First-principles data

| Formula | System | Method | Remark | ¹¹⁵In NMR quadrupolar coupling parameter C_Q [MHz] |
|---|---|---|---|---|
| amorphous-phase InGaZnO4 | In atom (bonded to 5 O; 2.67 Å from the defect) at interstitial H (charge +1; as a hydroxyl; nearest metals Zn at 2.2 Å, In at 2.5 Å, In at 2.6 Å, Ga at 2.6 Å and In at 2.7 Å) | LAK on r2SCAN geometries | such values missed their lab check, which had only other elements; a learned potential made the glass | -247 |